{"formula": "clean W(110)", "case": "surface W atom (bonded to 10 W, and to 2 C and Ru of the adsorbate; 0.1 Å below the adsorbate-free surface's top heavy atom) beside reacted tricarbonyl(1,3-cyclohexadiene)ruthenium (split into C8H8O2Ru (on W) and CO (on W)), surface coverage 0.88 nm⁻²", "xc": "r²SCAN+rVV10", "remark": "other products may be lower", "shortest W–W bond length [Å]": 2.65, "upper end of the W–W bond-length range [Å]": 3.25, "distance from W to the nearest C atom of the adsorbate [Å]": 2.28, "longest W–C(ads) bond length [Å]": 2.32, "distance from surface W to the bonded Ru atom of the adsorbate [Å]": 2.52}